wolframite-type InO4V (P2/c), Br substitutional on O (2-fold site), 1 out of 16 by HSE -> energy of substitution 1.8 eV
Cd4PbS3Se2 (C2/m), Mn substitutional on Cd (next to 3 S and 3 Se), 1 out of 12 by GGA-PBEsol -> energy of substitution 0.5 eV
K2Zn3O4 (C2/c), S substituting for O (site 1 of 2), 1 in 16 by r²SCAN+D3(BJ)-ATM (remark: doubtful: it includes the strain energy of another functional's geometry) -> energy of substitution 1.2 eV
zirconium nickel phosphide ZrNi4P2 (P4_2/mnm), Nb substitutional on Zr, 1 out of 4 by GGA-PBEsol -> energy of substitution 1.3 eV